[DFT-PBEsol] BiSbS₃, substitutional Pb impurity at the Bi site (Pb_Bi) in a sheet, substituted fraction x = 1/4: substitution energy = 0.5 eV
[PET-OMat-S (machine-learned potential)] GaAl₂As₃ (space group P3m1, no. 156), substitutional In impurity at the Ga site (In_Ga) (site 2 of 2), substituted fraction x = 1/8: substitution energy = 0.4 eV
[rev-vdW-DF2] CdI2-type iridium ditelluride, substitutional Bi impurity at the Te site (Bi_Te), substituted fraction x = 1/18 (remark: doubtful: it includes the strain energy of another functional's geometry): substitution energy = 0.6 eV
[DFT-r2SCAN] Sn2SeS3 (space group R-3m), Te substituting for S, 1 in 12 (remark: doubtful: it includes the strain energy of another functional's geometry): substitution energy = 0.8 eV
[PET-OMat-S (machine-learned potential)] Mo₄SeTe₇ (space group P3m1, no. 156), substitutional I impurity at the Te site (I_Te) (site 3 of 7), substituted fraction x = 1/21 (remark: doubtful: it includes the strain energy of another functional's geometry): substitution energy = 0.7 eV
[DFT-PBE] NiCu₂Al₃ (space group P2/m, no. 10), substitutional Li impurity at the Ni site (Li_Ni), substituted fraction x = 1/4: substitution energy = 1.2 eV
[DFT (LDA)] 6H-carborundum (space group P6₃mc, no. 186), substitutional N impurity at the C site (N_C) (site 3 of 3), substituted fraction x = 1/24 (remark: doubtful: it includes the strain energy of another functional's geometry): substitution energy = -0.9 eV
[PBE+D3(BJ)] Hf₂TiS₃Se₃ (space group P3m1, no. 156), substitutional I impurity at the Se site (I_Se) (site 1 of 3), substituted fraction x = 1/12: substitution energy = -0.3 eV